Calculated properties

Ge3Sn2SeTe4 (I4mm)
functional: TASK
remark: doubtful: the gap is so narrow that the bands may be inverted
mean electron effective mass: 0.34 electron masses

monoclinic GaInSTe$_{2}$ (Cc, monoclinic)
functional: r²SCAN
mean electron effective mass: 0.26 electron masses

triclinic In$_{2}$YCsI$_{2}$Br$_{4}$ (P1, triclinic)
functional: r²SCAN
mean electron effective mass: 0.65 electron masses

monoclinic YClI$_{2}$ (C2/m, monoclinic)
functional: DFT-LDA
mean electron effective mass: 0.95 electron masses

Cs2KInI4 (P2/m)
functional: r2SCAN+rVV10
mean electron effective mass: 0.54 electron masses

monoclinic SnSi$_{4}$O$_{9}$ (C2, monoclinic)
functional: AK13
remark: doubtful
mean electron effective mass: 2.18 electron masses

InAlTe3 (P21/m)
functional: r²SCAN
mean electron effective mass: 0.54 electron masses

tetragonal AgLaTe$_{2}$ (P$\bar{4}$2$_{1}$m, tetragonal)
functional: r²SCAN
mean electron effective mass: 0.33 electron masses